First-principles data

* antimony thiophosphate (SbPS$_{4}$) [C222$_{1}$], (1 1 0) surface, 10.9 Å thick film: HSE06 (remark: doubtful: the cells may differ in a second way, such as a distortion that only some of them made, so their differences needn't come from the stated change) γ$_{surf}$ -0.20 J/m2
* Cd4 S1 Se3 [C2/m], (0 1 0) surface, 7.9 Å thick film: r2SCAN+SOC (remark: doubtful: it includes the strain energy of another functional's geometry) γ$_{surf}$ 0.57 J/m2